Computed values

Crystal, Space group, Theory, Result
B2AlP2Sb, "I-4m2, no. 119", GGA-PBEsol, polycrystalline shear modulus in the Voigt-Reuss-Hill approximation 76.44 GPa; VRH-averaged elastic modulus E 186.3 GPa; elastic stiffness coefficient c11 217.7 GPa; elastic stiffness coefficient c12 33.88 GPa; elastic stiffness coefficient c13 69.90 GPa; elastic stiffness coefficient c33 213.6 GPa
CaCN2, "R-3m, no. 166", GGA-PBEsol, polycrystalline shear modulus in the Voigt-Reuss-Hill approximation 19.29 GPa; VRH-averaged elastic modulus E 53.31 GPa; elastic stiffness coefficient c11 103.7 GPa; elastic stiffness coefficient c12 38.32 GPa; elastic stiffness coefficient c13 56.82 GPa